Computed values

According to r2SCAN meta-GGA, a (107)-oriented surface of AlTc3Mo2W [P4/nmm, tetragonal] has an electron work function of 4.73 eV.
According to r2SCAN meta-GGA, a (0001)-oriented surface of Ga2Ru2FeMn [P-3m1, trigonal] has an electron work function of 4.47 eV.
According to r2SCAN meta-GGA, the (010) surface of CoNiPt [Cmcm] has an electron work function of 5.07 eV.
At the r2SCAN meta-GGA level, a (011)-oriented surface of GaPt [Pnma, orthorhombic] shows an electron work function of 4.36 eV.
At the r2SCAN meta-GGA level, a (102)-oriented surface of Ga4Co2Mn [P4/mmm, tetragonal] shows an electron work function of 4.55 eV.
According to r2SCAN meta-GGA, a (001)-oriented surface of Ta2Ca3Si [P4/nmm, tetragonal] has an electron work function of 3.10 eV.
According to DFT (PBEsol), a (331)-oriented surface of rock-salt GeAs has an electron work function of 4.73 eV.
At the r2SCAN meta-GGA level, the (30-31) surface of Cu3Al [P63/mmc] shows an electron work function of 4.77 eV.
According to r2SCAN meta-GGA, the (001) surface of SrOsRhP2 [I-4m2] has an electron work function of 1.66 eV.
At the DFT (PBEsol) level, the (11-22) surface of Ti5Pt3 [P63/mcm] shows an electron work function of 4.10 eV.
According to r2SCAN meta-GGA, a (010)-oriented surface of CrB-type MnB has an electron work function of 3.66 eV.
According to DFT (PBEsol), a (103)-oriented surface of GaOs4Si3 [P4/mmm, tetragonal] has an electron work function of 4.97 eV.